First-principles data

r2SCAN gives an In atom (with a share of the trapped electrons; neighbours O at 2.06, 2.15 and 2.16 Å; nearest metal In at 2.87 Å; 1.28 Å from the defect) at an O vacancy with one H 4.0 Å away (charge -1; as H on metal; the missing O was bonded to 2 In and 2 Zn; the metals nearest to the vacant site are In at 1.3 Å, In at 1.7 Å, In at 2.8 Å, Zn at 3.8 Å and Ga at 3.8 Å) in non-crystalline In–Ga–Zn oxide with [In]:[Ga]:[Zn] = 3:1:2 (remark: such values missed their lab check, which had only other elements; a learned potential made the glass; metals trap two of the electrons, and in HSE06 such forms are almost never as stable as charge +1) a ¹¹⁵In quadrupolar coupling constant C_Q of 379 MHz and a quadrupole asymmetry parameter η of 0.51.

HSE06 on r2SCAN geometries predicts that an In atom (bonded to 4 O; to 5 O without the defect; 2.42 Å from the defect) at an O vacancy with one H 2.3 Å away (charge -1; as H on metal; the missing O was bonded to 1 In and 4 Zn; the metals nearest to the vacant site are Zn at 1.5 Å, Zn at 1.7 Å, Zn at 2.0 Å, Zn at 2.4 Å and In at 2.4 Å) in a-InZnO (In:Zn = 1:5) (remark: such values missed their lab check, which had only other elements; a learned potential made the glass; it may ionize in a larger cell; metals trap two of the electrons, and in HSE06 such forms are almost never as stable as charge +1) has a ¹¹⁵In quadrupolar coupling constant C_Q of 162 MHz.

r2SCAN with semicore states predicts that an In atom (bonded to 6 O at 2.09 to 2.47 Å) in a-InZnO (In:Zn = 1:3) (sample 7, generated by quenching, no defect introduced) (remark: such values missed their lab check, which had only other elements; a learned potential made the glass; the sign means little, as η is near 1) has a ¹¹⁵In quadrupolar coupling constant C_Q of 225 MHz.

r2SCAN predicts that an In atom (neighbours O at 2.07, 2.07, 2.12 and 2.17 Å; H at 1.88 Å; nearest metal In at 3.14 Å; 1.88 Å from the defect) at an O vacancy holding one H (charge +1; as H on metal; the missing O was bonded to 3 In; nearest metals In at 2.1 Å, In at 2.2 Å, In at 2.5 Å, Zn at 3.1 Å and Zn at 3.1 Å) in a-InZnO (In:Zn = 2:1) (remark: such values missed their lab check, which had only other elements; a learned potential made the glass) has a ¹¹⁵In quadrupolar coupling constant C_Q of 166 MHz and a quadrupole asymmetry parameter η of 0.17.

HSE06 on r2SCAN geometries predicts that an In atom (with a share of the trapped electrons; neighbours O at 2.11, 2.14, 2.28, 2.29 and 2.47 Å; nearest metal Ga at 2.69 Å; 2.0 Å from the defect) at an O vacancy holding one H (charge -1; as H on metal; the missing O was bonded to 3 In and 1 Ga; nearest metals Ga at 1.7 Å, In at 2.0 Å, In at 2.4 Å, In at 2.7 Å and In at 2.9 Å) in a-InGaO (In:Ga = 1:1) (remark: such values missed their lab check, which had only other elements; a learned potential made the glass; the structure isn't a minimum in HSE06; it may ionize in a larger cell; metals trap two of the electrons, and in HSE06 such forms are almost never as stable as charge +1) has a ¹¹⁵In quadrupolar coupling constant C_Q of 321 MHz and a quadrupole asymmetry parameter η of 0.58.

LAK on r2SCAN geometries predicts that an In atom (bonded to 5 O at 2.10 to 2.32 Å) in non-crystalline In–Ga–Zn oxide with [In]:[Ga]:[Zn] = 10:1:1 (sample 5, generated by quenching, no defect introduced) (remark: such values missed their lab check, which had only other elements; a learned potential made the glass) has a ¹¹⁵In quadrupolar coupling constant C_Q of 71 MHz.

r2SCAN gives an In atom (bonded to 5 O; to 4 O without the defect; 2.92 Å from the defect) at interstitial H (charge -1; as a hydroxyl; nearest metals Ga at 2.3 Å, Zn at 2.4 Å, In at 2.9 Å, Zn at 3.1 Å and In at 3.3 Å) in non-crystalline In–Ga–Zn oxide with [In]:[Ga]:[Zn] = 2:1:2 (remark: such values missed their lab check, which had only other elements; a learned potential made the glass; the structure isn't a minimum in HSE06; metals trap two of the electrons, and in HSE06 such forms are almost never as stable as charge +1; includes a lasting rearrangement of the glass; the sign means little, as η is near 1) a ¹¹⁵In quadrupolar coupling constant C_Q of -293 MHz and a quadrupole asymmetry parameter η of 0.92.

LAK on r2SCAN geometries gives an In atom (bonded to 6 O; 3.97 Å from the defect) at an O vacancy (charge 0; the missing O was bonded to 1 In and 2 Ga; nearest metals In at 1.7 Å, Ga at 1.8 Å, Ga at 2.6 Å, Ga at 3.1 Å and In at 3.8 Å) in non-crystalline In–Ga–Zn oxide with [In]:[Ga]:[Zn] = 3:2:1 (remark: such values missed their lab check, which had only other elements; a learned potential made the glass) a ¹¹⁵In quadrupolar coupling constant C_Q of -130 MHz.

r2SCAN gives an In atom (neighbours O at 2.02, 2.05, 2.11, 2.22 and 2.23 Å; nearest metal In at 3.26 Å; 2.85 Å from the defect) at interstitial H (charge +1; as a hydroxyl; nearest metals In at 2.6 Å, In at 2.8 Å, In at 2.9 Å, In at 2.9 Å and In at 3.1 Å) in a-InZnO (In:Zn = 5:1) (remark: such values missed their lab check, which had only other elements; a learned potential made the glass) a ¹¹⁵In quadrupolar coupling constant C_Q of 259 MHz and a quadrupole asymmetry parameter η of 0.66.

LAK on r2SCAN geometries gives an In atom (bonded to 4 O and 1 H; to 5 O without the defect; 2.03 Å from the defect) at an O vacancy with one H 2.3 Å away (charge -1; as H on metal; the missing O was bonded to 4 In; the metals nearest to the vacant site are Ga at 1.6 Å, In at 2.2 Å, In at 2.3 Å, In at 2.6 Å and In at 3.7 Å) in a-InGaO (In:Ga = 3:1) (remark: such values missed their lab check, which had only other elements; a learned potential made the glass; it may ionize in a larger cell; metals trap two of the electrons, and in HSE06 such forms are almost never as stable as charge +1) a ¹¹⁵In quadrupolar coupling constant C_Q of 284 MHz.

LAK on r2SCAN geometries gives an In atom (with a share of the trapped electrons; neighbours O at 2.16, 2.18, 2.23 and 2.28 Å; nearest metal Ga at 2.86 Å; 2.08 Å from the defect) at an O vacancy holding one H (charge -1; as H on metal; the missing O was bonded to 2 In, 1 Ga and 1 Zn; nearest metals Ga at 1.8 Å, In at 2.1 Å, In at 2.2 Å, Zn at 2.2 Å and In at 3.5 Å) in non-crystalline In–Ga–Zn oxide with [In]:[Ga]:[Zn] = 5:1:3 (remark: such values missed their lab check, which had only other elements; a learned potential made the glass; it may ionize in a larger cell; metals trap two of the electrons, and in HSE06 such forms are almost never as stable as charge +1; the sign means little, as η is near 1) a ¹¹⁵In quadrupolar coupling constant C_Q of -260 MHz and a quadrupole asymmetry parameter η of 0.93.

LAK on r2SCAN geometries gives an In atom (bonded to 6 O; 3.73 Å from the defect) at an O vacancy (charge 0; the missing O was bonded to 2 In and 2 Ga; nearest metals Ga at 1.7 Å, In at 1.9 Å, Ga at 2.6 Å, In at 2.7 Å and Ga at 3.6 Å) in amorphous In-Ga-Zn oxide (In:Ga:Zn = 2:3:1) (remark: such values missed their lab check, which had only other elements; a learned potential made the glass) a ¹¹⁵In quadrupolar coupling constant C_Q of -263 MHz.